{"formula": "NaNdFeWO₆", "sg": "P2₁", "xc": "r2SCAN+U", "size of the spin moment μ_S per iron atom with spin-orbit interaction, neglecting 4f moments [Bohr magnetons]": 3.45}